Computed values

IrNi [No. 123] by r²SCAN => density of states within about 0.2 eV of the Fermi level 1.022 states/eV per atom, mean Fermi velocity 4.336 10⁵ m/s
Ge₃Ti₂Zn [No. 38] by r2SCAN+SOC => density of states within about 0.2 eV of the Fermi level 0.474 states/eV per atom
MnIrCoGe [F-43m], at 9 GPa by WC => density of states within about 0.2 eV of the Fermi level 0.265 states/eV per atom, mean Fermi velocity 5.733 10⁵ m/s, spin polarisation near the Fermi level 97.03 %, largest spin moment on one atom 3.223 μB
Ir₄Sc₃Ti [No. 123] by SCAN => density of states within about 0.2 eV of the Fermi level 0.381 states/eV per atom
Mo₂Si₃Ti [No. 38], -1.5% uniaxial strain along [010] by rev-vdW-DF2 => density of states within about 0.2 eV of the Fermi level 0.160 states/eV per atom, energy relative to the unstrained cell 3.088 meV/atom, uniaxial stress, positive in tension -4.674 GPa
CuMgPtSc [No. 216] by r²SCAN => density of states within about 0.2 eV of the Fermi level 0.535 states/eV per atom, mean Fermi velocity 6.534 10⁵ m/s, Drude plasma energy (mean over directions) 6.240 eV, resistivity times mean free path, ρλ (mean over directions) 8.902 10⁻¹⁶ Ω m²
InIr₂Sc [No. 225] by GGA-PBEsol => density of states within about 0.2 eV of the Fermi level 0.195 states/eV per atom, mean Fermi velocity 4.212 10⁵ m/s, Drude plasma energy (mean over directions) 2.755 eV, resistivity times mean free path, ρλ (mean over directions) 45.57 10⁻¹⁶ Ω m²
rock-salt scandium monophosphide [No. 225] by LDA => density of states within about 0.2 eV of the Fermi level 0.134 states/eV per atom
ScNiGe [P63mc] by GGA-PBEsol => density of states within about 0.2 eV of the Fermi level 0.628 states/eV per atom, Drude plasma energy (mean over directions) 4.464 eV, Drude plasma energy (in the basal plane) 4.064 eV, Drude plasma energy (along c) 5.171 eV, resistivity times mean free path, ρλ (mean over directions) 10.14 10⁻¹⁶ Ω m², resistivity times mean free path, ρλ (in the basal plane) 14.35 10⁻¹⁶ Ω m²
Ca4CoCuAg2N2 [I4/mmm], on the lattice of Sr4CoCuAg2N2 by r2SCAN+rVV10 => density of states within about 0.2 eV of the Fermi level 0.439 states/eV per atom, spin polarisation near the Fermi level -24.23 %, largest spin moment on one atom 1.662 μB
BaCu2Bi2 [P4/nmm] by HSE06 (remark: doubtful) => density of states within about 0.2 eV of the Fermi level 0.297 states/eV per atom
HfNiTi [No. 69] by r²SCAN => density of states within about 0.2 eV of the Fermi level 1.035 states/eV per atom, Drude plasma energy (mean over directions) 2.576 eV, resistivity times mean free path, ρλ (mean over directions) 16.50 10⁻¹⁶ Ω m²
AlAuCaMg [No. 36] by rev-vdW-DF2 => density of states within about 0.2 eV of the Fermi level 0.440 states/eV per atom
V2Au [C2/m] by GGA-PBEsol => density of states within about 0.2 eV of the Fermi level 0.986 states/eV per atom, shear modulus (Hill average) 62.34 GPa, Young's modulus (Hill average) 168.7 GPa, Poisson's ratio (Hill average) 0.353, longitudinal speed of sound in a polycrystal 4.872 km/s, transverse speed of sound in a polycrystal 2.322 km/s
Al₂BiNi₃ [No. 187] by revTPSS => density of states within about 0.2 eV of the Fermi level 0.419 states/eV per atom
HfMoRhZr [No. 99], at 9 GPa by r²SCAN => density of states within about 0.2 eV of the Fermi level 0.771 states/eV per atom, mean Fermi velocity 3.527 10⁵ m/s